Calculated properties

compound & symmetry & method & remark & energy of mixing from Mg3Cd3SeSTe4 and Zn3Cd3SeSTe4 in the Cm structure [meV/atom] \\
\hline
Mg2ZnCd3SeSTe4 & Cm & DFT-HSE06 & doubtful: it includes the strain energy of another functional's geometry & -3.020 \\